- corundum (aluminium oxide), (F_{O}–V_{Al}) defect complex, charge -1, spin 1/2, about C1 symmetry, nucleus: Al with 6 O at 1.82 to 2.01 Å, 1.87 Å from the atom with the most spin: HSE06 (remark: the isotropic part lacks core polarization) isotropic ²⁷Al hyperfine coupling a -19.8 MHz, axial ²⁷Al hyperfine coupling b (A∥ = a + 2b) 1.29 MHz
- wurtzite aluminium nitride [P63mc], C_{i} defect, charge +1, spin 1/2, about Cs symmetry, nucleus: Al with 4 N at 1.84 to 1.91 Å, 1.91 Å from the atom with the most spin: HSE06 (remark: the isotropic part lacks core polarization) isotropic ²⁷Al hyperfine coupling a -9.05 MHz, axial ²⁷Al hyperfine coupling b (A∥ = a + 2b) 0.76 MHz